Simulation summary

4H-SiC [P63mc], Ti on Si's site next to interstitial H, 4H polytype, charge +1, on the Si site with 4 C at 1.88 to 1.89 Å, atom: Ti with 1 H at 1.88 Å, 4 C at 1.96 to 2.15 Å and 3 Si at 2.56 to 2.57 Å, part of the defect | r2SCAN ΔSCF (remark: such values missed their lab check, which had only other elements) | Ti 2p core-level binding energy shift relative to substitutional Ti on the Si site in charge state 0: 0.27 eV | Ti 2p initial-state CLS vs. Ti_Si (q = 0): 0.31 eV | final-state component of the Ti 2p CLS (vs. Ti_Si with q = 0): -0.04 eV
tetragonal STO, Ti-site vanadium, charge +1, atom: Ti with 6 O at 1.85 to 2.15 Å, 3.9 Å from the defect | PBEsol ΔSCF on r2SCAN geometries (remark: such values missed their lab check, which had only other elements) | ΔEB(Ti 2p) relative to the perfect crystal: -0.03 eV
monoclinic ZrO2(010) between TiN(001) electrodes with 5.5 more O per nm², Ti atom (bonded to 5 N at 1.93 to 2.16 Å and 1 F at 2.45 Å; bonded to the added F; 2.2 Å into the electrode from the electrode's outer plane) at interstitial F (2.4 Å into the electrode from the electrode's outer plane) in a stack | LAK ΔSCF on r2SCAN geometries (remark: atoms' shifts narrowly missed their lab check; one small model of the interface; includes a wider rearrangement of the stack; atoms move off their sites) | ΔEB(Ti 2p) relative to the same atom in the defect-free system: -0.24 eV